Computed values

* SrAu₄Ge₂ (space group C2/m): r2SCAN mean Bader charge (Sr) 1.48 e, mean Bader charge (Au) -0.48 e, mean Bader charge (Ge) 0.21 e
* PbPtTiO₆ (space group P3̄1c): r2SCAN shifted to the HSE06 gap calculated onset above band gap 0.17 eV, onset of direct absorption at 10 per μm 2.26 eV, direct absorption at 589 nm 3.6 per μm, efficiency of an ideal solar cell 0.5 μm thick by direct absorption 23.3 %
* CaIrIn3Ga (space group Pmma): r2SCAN mean interband ε2 from 800 to 2500 nm 24
* C₁₇H₂₁N (space group P1̄): r2SCAN+rVV10 electrons per atom (filled shells, C 2p) 2.9, band centre from the valence band top (filled shells, C 2p) -5.06 eV, electrons per atom (filled shells, H 1s) 0.7, band centre from the valence band top (filled shells, H 1s) -5.61 eV, electrons per atom (filled shells, N 2p) 3.4, band centre from the valence band top (filled shells, N 2p) -3.77 eV